Computed values

layered hexagonal (held flat) GaN with Li on 8.33% of the cation sites and Nb on 8.33% of the cation sites (stress-free, one quasi-random Ga40Li4Nb4N48 cell) was studied in LDA (remark: not checked against measurements), where its lattice constant a equals 3.307 Å and its c lattice parameter equals 4.630 Å.